{"formula": "tetragonal Ta-Mo compound TaMo₇", "sg": "P4/mmm", "xc": "DFT-HSE06", "E_form [eV per atom]": -0.07}
{"formula": "half-Heusler HfCoBi", "xc": "r²SCAN+rVV10", "E_form [eV per atom]": -0.35}
{"formula": "Ag2In2SeS3", "sg": "C2", "xc": "DFT (LDA)", "remark": "doubtful: it includes the strain energy of another functional's geometry", "E_form [eV per atom]": -0.43}
{"formula": "orthorhombic hafnium zirconium molybdenum carbide (Hf₂ZrMoC₄)", "sg": "Pmmm", "xc": "DFT-HSE06", "remark": "doubtful: it includes the strain energy of another functional's geometry", "E_form [eV per atom]": -0.73}